Calculated properties

At the DFT-r2SCAN level, rhombohedral Be₂Fr₃F₈ [R-3m, #166] shows a formation energy of -3.0 eV/atom. According to DFT-r2SCAN, neptunium-237 Mössbauer spectra of monoclinic NpMgNa₂Se₄ [P2/m, #10] has an isomer shift against NpAl2 (Np) of -1 mm/s. At the DFT-HSE06 level, rhombohedral potassium magnesium carbonate [R-3m, #166] shows a calculated band gap of 6.2 eV. At the DFT-r2SCAN level, tetragonal Cu₃Ag₄F₁₀ [I4/mmm, #139] shows an elastic constant (C11) of 116 GPa, an elastic constant (C12) of 69.8 GPa, an elastic constant (C13) of 74.8 GPa, an elastic constant (C33) of 134 GPa, an elastic constant (C44) of 6.6 GPa and an elastic constant (C66) of 18.3 GPa. According to r2SCAN shifted to the HSE06 gap, BaH(OH) [P4/nmm] has an onset of direct absorption at 1 per μm of 3.99 eV, a calculated onset above band gap of 0.05 eV, an onset of direct absorption at 10 per μm of 5.35 eV, a direct absorption at 589 nm of 0.00 per μm and an efficiency of an ideal solar cell 0.5 μm thick by direct absorption of 0.0 %. At the DFT-r2SCAN level, rhombohedral ZnCu₂PdY₄ [R-3m, #166] shows an elastic constant (C11) of 125 GPa, an elastic constant (C12) of 54.1 GPa, an elastic constant (C13) of 52.1 GPa, an elastic constant (C33) of 126 GPa, an elastic constant (C44) of 36.2 GPa and an elastic constant (C14) of -0.3 GPa. At the DFT-r2SCAN level, tetragonal Cr₂TbSi₂ [I4/mmm, #139] shows an absorption of a small sphere in water (400 to 700 nm) of 12 μm²/μm³ and an absorption of a small sphere in water (700 to 1350 nm) of 5.1 μm²/μm³. According to r2SCAN+rVV10, C10H21Cl2N3OPt [P-1] has an electron density of states mass of 6.1 m_e, an effective density of conduction states at 300 K of 3.8e+20 per cm³, a distance to the next conduction band of 0.01 eV, a hole mass of 33 m_e, a hole density of states mass of 14 m_e and an effective density of valence states at 300 K of 1.3e+21 per cm³. According to DFT-r2SCAN, tetragonal GaHg₂CuS₄ [I-4, #82] has an elastic constant (C16) of -0.8 GPa. At the DFT-r2SCAN level, tetragonal Al₃Pt₄Ca₂Si [P-4m2, #115] shows an electrons per atom (filled shells, Pt 5d) of 9.1, a band centre from the Fermi level (filled shells, Pt 5d) of -4.09 eV, an electrons per atom (filled shells, Al 3p) of 2.3, a band centre from the Fermi level (filled shells, Al 3p) of -3.57 eV, an electrons per atom (filled shells, Si 3p) of 3.0 and a band centre from the Fermi level (filled shells, Si 3p) of -3.90 eV. According to r2SCAN+U, Mo(PO4)F [C2/m] (remark: Some of its fitted couplings may be false, so none of these values can be relied on) has a mean spins with what they induce (Mo) of 2 μB. According to DFT-r2SCAN, cubic GaNiCoSc [F-43m, #216] (remark: metallic, and in good metals electrons carry most of the heat) has a bulk over shear modulus of 1.79, a longitudinal sound speed of 5.78 km/s, a transverse sound speed of 3.27 km/s, a mean sound speed of 3.64 km/s, a Debye temperature of 455 K and a minimum lattice thermal conductivity of 1.2 W/(m K). According to DFT-r2SCAN, orthorhombic Au₃Ca [Pmmn, #59] has a states at Fermi level with spin-orbit coupling of 0.34 per eV per atom. At the r2SCAN shifted to the HSE06 gap level, orthorhombic CdPH [Ama2, #40] shows a calculated onset above band gap of 0.69 eV, an onset of direct absorption at 10 per μm of 2.33 eV, a direct absorption at 589 nm of 6.4 per μm and an efficiency of an ideal solar cell 0.5 μm thick by direct absorption of 13.0 %. At the DFT-r2SCAN level, monoclinic AuAgPd₆ [C2/m, #12] shows a magnetisation of 0.13 T and a spin polarisation at Fermi level of -58 %. At the r2SCAN+rVV10 level, triclinic C₂₀H₂₀N₄ [P-1, #2] shows a mean Bader basin volume (C) of 9.5 Å³, a mean Bader basin volume (H) of 6.7 Å³ and a mean Bader basin volume (N) of 17.9 Å³. According to r2SCAN shifted to the HSE06 gap, NaLuZn2F8 [I422] has a refractive index at 589 nm (across c) of 1.50 and a refractive index at 589 nm (along c) of 1.51. According to DFT-r2SCAN, SrZn6Ga4 [P-6m2] has a unscreened plasma energy of free electrons of 5.19 eV, a least unscreened plasma energy over polarisations of 4.98 eV, a lowest plasmon of 12.75 eV, a plasmonic quality −ε1/ε2 at 633 nm of 0.61, a sunlight absorbed by an opaque piece of 24 % and a daylight through a 10 nm film of 11 %. At the DFT-r2SCAN level, B2 ZnDy shows a site moments without 4f moments (Dy) of 0.05 μB. At the DFT-r2SCAN level, tetragonal Au₃AgHf₂ [P4mm, #99] shows a density of 15.9 g/cm³. At the DFT-r2SCAN level, monoclinic Ir₇Sc₃P₄ [C2/m, #12] shows a colour CIELAB (L*) of 75, a colour CIELAB (a*) of 1, a colour CIELAB (b*) of -1 and a colour CIELAB (C*) of 1. At the DFT-r2SCAN level, orthorhombic Ir₂Ru₃Nb₃ [Pmmm, #47] shows a reflectance (450 nm) of 63 %, a reflectance (550 nm) of 59 %, a reflectance (633 nm) of 59 % and a reflectance (650 nm) of 59 %. According to DFT-r2SCAN, Tl2AgF7 [Cmmm] has an electron density of states mass of 0.39 m_e, an effective density of conduction states at 300 K of 6e+18 per cm³, a distance to the next conduction band of 2.97 eV, a hole mass of 42 m_e, a hole density of states mass of 28 m_e and an effective density of valence states at 300 K of 3.7e+21 per cm³. At the r2SCAN+rVV10 level, triclinic BaSbS₂F [P-1, #2] shows a bulk modulus of 29 GPa. According to DFT-HSE06, SrVO3 [P21/m] has a calculated least direct gap of 2.56 eV. According to r2SCAN + spin-orbit coupling, monoclinic Sn₂SiS₄ [P2₁/m, #11] has a valence spin splitting of 0.00 meV, a valence spin splitting coefficient α of 0.00 eV Å, a conduction spin splitting of 0.00 meV and a conduction spin splitting coefficient α of 0.00 eV Å. According to r2SCAN+rVV10, monoclinic Ni₂NbTeSe₂ [P2₁/m, #11] has a mean interband ε2 from 800 to 2500 nm of 13. According to DFT-r2SCAN, orthorhombic PtPd₂Zr [Cmcm, #63] has a quadrupole coupling size (Pd) of 123 MHz and a highest NQR line (Pd) of 36.6 MHz. According to DFT-r2SCAN, MgCuGa [P-62m] has a permittivity at 633 nm (ε1) of -7.7 and a permittivity at 633 nm (ε2) of 19. According to DFT-r2SCAN, rhombohedral BiAu₈Sr₃ [R3m, #160] has a mean interband ε2 from 800 to 2500 nm of 54. At the DFT-r2SCAN level, TiTe [P-6m2] shows a mean Bader basin volume (Ti) of 12.8 Å³ and a mean Bader basin volume (Te) of 29.7 Å³. At the DFT-r2SCAN level, K2BrF8 [C2/m] shows an energy above hull of 36 meV/atom, a cohesive energy of 2.58 eV/atom and a density of 2.60 g/cm³.